Calculated properties

Within DFT-HSE06, UGaBr5 (space group No. 15) is found to have a computed direct gap Eg^dir of 2.60 eV. Within DFT-r2SCAN, CePd2In (space group P63/mmc) is found to have an In quadrupolar coupling constant CQ (absolute value) of 340 MHz and a position of the highest-frequency peak in the indium NQR spectrum of 56.6 MHz. Within DFT-r2SCAN, Zn4PdRh2 (space group No. 139) is found to have a 4d orbital population per Rh atom (occupied states) of 8.8, an EF-referenced center of mass of the occupied Rh 4d partial DOS of -2.16 eV, a 4d orbital population per Pd atom (occupied states) of 9.6, an EF-referenced center of mass of the occupied Pd 4d partial DOS of -3.38 eV, a 3d orbital population per Zn atom (occupied states) of 10 and an EF-referenced center of mass of the occupied Zn 3d partial DOS of -7.07 eV. Within DFT-HSE06, CdTl2Rb2F6 (space group No. 12) is found to have a computed electronic band gap of 4.81 eV. Within DFT-r2SCAN, RhPt3Zn (space group Cmcm) is found to have an orbital-resolved DOS at EF for Rh 4d (eV⁻¹ per Rh atom) of 1.47, an orbital-resolved DOS at EF for Pt 5d (eV⁻¹ per Pt atom) of 0.76 and an orbital-resolved DOS at EF for Zn 3d (eV⁻¹ per Zn atom) of 0.016. Cs3Pu4Br12 (space group Im-3) was studied in r2SCAN+U, where its cell volume per atom equals 43.0 Å3/atom. Within r2SCAN+U, TaTiCrO6 (space group No. 102) is found to have a Vzz at the Cr nucleus of 0.44 ×10²¹ V/m², an asymmetry parameter η of the Cr EFG tensor of 0.49, a Cr quadrupolar coupling constant CQ (absolute value) of 1.58 MHz, a position of the highest-frequency peak in the chromium NQR spectrum of 0.821 MHz, a Vzz at the Ti nucleus of -1.63 ×10²¹ V/m² and an asymmetry parameter η of the Ti EFG tensor of 0.79. Within r2SCAN+rVV10, GaY6Te5 (space group No. 12) is found to have an average Bader volume per Y atom of 17.3 Å^3, an average Bader volume per Ga atom of 36.1 Å^3 and an average Bader volume per Te atom of 40.8 Å^3. Within DFT-r2SCAN, Pt2VTi (space group No. 123) is found to have a ΔEf of -0.85 eV atom⁻¹. Within DFT-r2SCAN, Ga2Ti4CO (space group No. 164) is found to have a nearest-neighbour Ti–C distance of 2.09 angstrom, a nearest-neighbour Ti–O distance of 2.12 angstrom and a nearest-neighbour Ti–Ga distance of 2.74 angstrom. Within DFT-r2SCAN, CoGe (space group No. 62) is found to have a separation of the two highest valence bands in the VBM spin channel of 0.54 eV. Within DFT-r2SCAN, GaAu2BaGe (space group No. 129) is found to have a N(EF) with SOC of 0.47 per eV per atom.